Simulation summary

When monoclinic NiCr$_{2}$Se$_{4}$ in #12 is calculated with r2SCAN, the mean on site force constant (Ni) is 75 N/m, the mean on site force constant (Cr) is 155 N/m and the mean on site force constant (Se) is 130 N/m.
We ran r2SCAN on Au2InGa2 in P63/mmc and found that its mean on site force constant (Au) is 109 N/m, its mean on site force constant (In) is 84 N/m and its mean on site force constant (Ga) is 82 N/m.
When orthorhombic Li$_{2}$FeBr$_{4}$ in #65 is calculated with r²SCAN+U, the mean on site force constant (Li) is 19 N/m, the mean on site force constant (Fe) is 81 N/m and the mean on site force constant (Br) is 54 N/m.
When cubic ordered InSb$_{0.125}$As$_{0.875}$ in #216 is calculated with r²SCAN+rVV10, the mean on site force constant (In) is 127 N/m, the mean on site force constant (Sb) is 160 N/m and the mean on site force constant (As) is 146 N/m.
When rhombohedral Nb$_{2}$Ru$_{3}$Ge$_{2}$ in #160 is calculated with r2SCAN, the mean on site force constant (Nb) is 221 N/m, the mean on site force constant (Ru) is 230 N/m and the mean on site force constant (Ge) is 148 N/m.
We ran r2SCAN on orthorhombic dicalcium plumbide in #62 and found that its mean on site force constant (Ca) is 53 N/m and its mean on site force constant (Pb) is 66 N/m.
We ran r2SCAN on hexagonal MnFeSi in #189 and found that its mean on site force constant (Mn) is 134 N/m, its mean on site force constant (Fe) is 186 N/m and its mean on site force constant (Si) is 198 N/m.
When MoPt2-type VNi$_{2}$ is calculated with r2SCAN, the mean on site force constant (V) is 167 N/m and the mean on site force constant (Ni) is 156 N/m.
When NaO3 in Imm2 is calculated with r2SCAN, the mean on site force constant (Na) is 50 N/m and the mean on site force constant (O) is 277 N/m.
We ran r2SCAN on monoclinic YZrO$_{3}$ in #5 and found that its mean on site force constant (Y) is 244 N/m, its mean on site force constant (Zr) is 267 N/m and its mean on site force constant (O) is 172 N/m.
When monoclinic UB$_{4}$O$_{8}$ in #15 is calculated with r²SCAN+U, the mean on site force constant (U) is 275 N/m, the mean on site force constant (B) is 510 N/m and the mean on site force constant (O) is 396 N/m.
We ran r2SCAN on tetragonal BaCu$_{2}$As$_{2}$ in #139 and found that its mean on site force constant (Ba) is 64 N/m, its mean on site force constant (Cu) is 65 N/m and its mean on site force constant (As) is 100 N/m.
We ran r2SCAN on cubic cesium aluminate in #227 and found that its mean on site force constant (Cs) is 55 N/m, its mean on site force constant (Al) is 452 N/m and its mean on site force constant (O) is 250 N/m.
We ran r²SCAN+rVV10 on orthorhombic CoFeS$_{2}$ in #39 and found that its mean on site force constant (Co) is 138 N/m, its mean on site force constant (Fe) is 172 N/m and its mean on site force constant (S) is 148 N/m.
When monoclinic AsS$_{2}$ in #5 is calculated with r²SCAN+rVV10, the mean on site force constant (As) is 166 N/m and the mean on site force constant (S) is 138 N/m.
When cubic Rb$_{2}$Sr$_{2}$(CO$_{3}$)$_{3}$ in #199 is calculated with r2SCAN, the mean on site force constant (Rb) is 43 N/m, the mean on site force constant (Sr) is 112 N/m, the mean on site force constant (C) is 891 N/m and the mean on site force constant (O) is 374 N/m.